Calculated properties

- tetragonal YOCl (P4/nmm), at 600 K: r2SCAN median heat-carrier speed in the most thermally conductive direction 2.6 km/s, median phonon scattering time for heat-carrying modes in the direction of best heat conduction 0.85 ps
- calcium bismuth selenide (CaBi2Se4) (No. 166), temp. 300 K: r2SCAN+rVV10 median speed of the phonons responsible for heat conduction along the hardest heat-flow direction 1.1 km/s, median phonon lifetime (heat-carrying modes, minimum-κ direction) 110 ps
- Li2TeO3 (No. 15), temp. 300 K: r2SCAN+rVV10 median speed of the phonons responsible for heat conduction along the hardest heat-flow direction 1.3 km/s, median phonon lifetime (heat-carrying modes, minimum-κ direction) 19 ps
- α-MgCl2, temp. 600 K: r2SCAN+rVV10 median heat-carrier speed in the most thermally conductive direction 2.7 km/s, median phonon scattering time for heat-carrying modes in the direction of best heat conduction 1.8 ps
- calcium lanthanum silver telluride (CaLaAgTe3) (No. 11), temp. 300 K: r2SCAN+rVV10 median heat-carrier speed in the most thermally conductive direction 1.2 km/s, median phonon scattering time for heat-carrying modes in the direction of best heat conduction 7.3 ps
- Mg3MnO2(BO3)2 (C2/m), at 300 K: r2SCAN+U median heat-carrier speed in the most thermally conductive direction 3.7 km/s, median phonon scattering time for heat-carrying modes in the direction of best heat conduction 6.1 ps
- Mg2OS (No. 59), temp. 600 K: r2SCAN median speed of the phonons responsible for heat conduction along the hardest heat-flow direction 3.2 km/s, median phonon lifetime (heat-carrying modes, minimum-κ direction) 2.4 ps
- Ru(TeO3)2 (No. 14), temp. 300 K: r2SCAN median speed of the phonons responsible for heat conduction along the hardest heat-flow direction 1.3 km/s, median phonon lifetime (heat-carrying modes, minimum-κ direction) 20 ps
- LuBi2O4Br (P4/mmm), at 600 K: r2SCAN median speed of the phonons responsible for heat conduction along the hardest heat-flow direction 1.6 km/s, median phonon lifetime (heat-carrying modes, minimum-κ direction) 15 ps
- lithium lanthanum vanadium oxide (LiLa2VO6) (No. 2), temp. 300 K: r2SCAN median speed of the phonons responsible for heat conduction along the hardest heat-flow direction 2.0 km/s, median phonon lifetime (heat-carrying modes, minimum-κ direction) 11 ps
- CsSnS3 (P-1), at 300 K: r2SCAN+rVV10 median heat-carrier speed in the most thermally conductive direction 1.6 km/s, median phonon scattering time for heat-carrying modes in the direction of best heat conduction 8.0 ps
- barium copper oxide (BaCu2O3) (No. 65), temp. 600 K: r2SCAN median speed of the phonons responsible for heat conduction along the hardest heat-flow direction 1.8 km/s, median phonon lifetime (heat-carrying modes, minimum-κ direction) 4.2 ps
- gold chromium sulfide (AuCrS4) (No. 10), temp. 600 K: r2SCAN median heat-carrier speed in the most thermally conductive direction 2.3 km/s, median phonon scattering time for heat-carrying modes in the direction of best heat conduction 15 ps
- calcium copper nitride (CaCuN) (No. 131), temp. 600 K: r2SCAN median speed of the phonons responsible for heat conduction along the hardest heat-flow direction 2.1 km/s, median phonon lifetime (heat-carrying modes, minimum-κ direction) 3.9 ps
- lanthanum molybdenum oxide (LaMoO4) (No. 63), temp. 300 K: r2SCAN+U median heat-carrier speed in the most thermally conductive direction 2.6 km/s, median phonon scattering time for heat-carrying modes in the direction of best heat conduction 5.5 ps
- Mg2P2Se6 (C2/m), at 300 K: r2SCAN+rVV10 median speed of the phonons responsible for heat conduction along the hardest heat-flow direction 1.6 km/s, median phonon lifetime (heat-carrying modes, minimum-κ direction) 56 ps